{"compound": "monoclinic Ni₂AuAl₅", "space_group": "P2", "method": "PBEsol", "volume [A^3/atom]": 14}